First-principles data

Compound  Symmetry  System  Method  Highest spin moment of any atom [μB]  Strain energy [meV/atom]  Mean in-plane stress (negative in compression) [GPa]
U₃ReO₁₂  Im-3m  biaxially strained by +2.25% in the (110) plane  DFT-PBEsol  0.123  10.66  4.327